* the reaction cyclo[CH(SiI3)CHCHCHCH]* → cyclo[CH(SiI2)CHCHCHCH]* + I* on Si-terminated ZrSi2(021) (axes c < a < b): rev-vdW-DF2 r(Si···I) of the scissile bond in the transition structure 2.75 Å, rigid-slab imaginary frequency at the first-order saddle point, given as a positive number 34 cm^-1, Q_ads^TS (Bader, net) -1.31 e, ΔZPE‡ (forward) -0.01 eV